| formula | symmetry | method | result |
|---|---|---|---|
| AlTaO$_{4}$ | #36 | GGA-PBE | calculated energy band gap 3.46 eV |
| IrCoNiSi$_{6}$ | #44 | MACE-MPA-0 (machine-learned potential) | bulk modulus B$_{0}$ 171 GPa |